DFT results

compound, space group, case, method, remark, substitution energy [eV]
Ge2Sb2Te5, Cm, "Bi_Sb (site 1 of 2), 1/8 substitution", rev-vdW-DF2, doubtful: it includes the strain energy of another functional's geometry, -0.22